Formula & Space group & Functional & Result \\
\hline
tetragonal TiRhZn & No. 99 & PET-OMat-S (machine-learned potential) & shear modulus (VRH average) 52.71 GPa; VRH-averaged elastic modulus E 139.5 GPa; elastic constant C$_{11}$ 193.1 GPa; elastic constant C$_{12}$ 107.7 GPa; elastic constant C$_{13}$ 108.7 GPa; elastic constant C$_{33}$ 156.7 GPa \\
tetragonal Cu$_2$GaTlS$_4$ & No. 121 & MACE-MPA-0 (machine-learned potential) & shear modulus (VRH average) 23.58 GPa; VRH-averaged elastic modulus E 62.72 GPa; elastic constant C$_{11}$ 84.18 GPa; elastic constant C$_{12}$ 53.02 GPa; elastic constant C$_{13}$ 51.41 GPa; elastic constant C$_{33}$ 75.04 GPa \\
cubic ScZrRuFe & No. 216 & PET-OMat-S (machine-learned potential) & shear modulus (VRH average) 60.82 GPa; VRH-averaged elastic modulus E 159.6 GPa; elastic constant C$_{11}$ 254.2 GPa; elastic constant C$_{12}$ 85.04 GPa; elastic constant C$_{44}$ 48.65 GPa; Hill-averaged Poisson ratio 0.312 \\
monoclinic Li$_2$YScI$_8$ & No. 12 & optB88-vdW & shear modulus (VRH average) 7.64 GPa; VRH-averaged elastic modulus E 19.65 GPa; highest Gamma-point phonon wavenumber of the calculated cell 284.3 cm-1; energy relative to the composition-weighted average of LiYI$_4$ and LiScI$_4$ in their P2/m forms 1.756 meV per atom; Hill-averaged Poisson ratio 0.286 \\